First-principles data

At the GGA-PBEsol level, Al4PN3 (Cm) (remark: without LO-TO splitting) shows a highest Γ-point phonon frequency of 642 cm^-1.
According to MACE-MPA-0 (machine-learned potential), Al3Ti4C6 (P63/mmc) has a lowest zone-centre optic mode frequency (negative when imaginary) of 53.03 cm^-1.
At the GGA-PBEsol level, InGaO3 (R32) (remark: doubtful) shows a hole effective mass mh* harmonically averaged over directions of 2.018 m₀.
In the lab, SiTe2 (CdI2 type, P-3m1) shows a density of 4.39 g/cm³ (pycnometry). According to PBE+D3(BJ), SiTe2 (silicon ditelluride) (Ibam) has a calculated density of 4.912 g/cm^3, an average nearest-neighbour interatomic distance of 2.540 Å, an a-axis length of 6.578 Å, a b-axis lattice constant of 9.170 Å, a c-axis lattice parameter of 6.350 Å and an average Te-site bond length (2 nearest neighbors) of 2.540 Å.